Simulation summary

tetragonal MoBa2O5 in I4mm was studied in AM05, where its theoretical band gap equals 3.23 eV.